First-principles data

Task: estimate the r2SCAN result for orthorhombic AlCo3Pt [Imm2] (on the lattice of PtCu3Al).
Answer: electronic DOS in a window of about ±0.2 eV centered on the Fermi energy 0.700 states/eV per atom, spin polarisation near the Fermi level -57.83 %, Hill-averaged shear modulus GH 58.77 GPa, E_VRH 157.5 GPa, maximum local spin moment 2.060 μ_B and Poisson's ratio (Voigt–Reuss–Hill average) 0.340

Task: estimate the optB88-vdW result for hexagonal ZnNaP [P-6m2].
Answer: incompressibility 41 GPa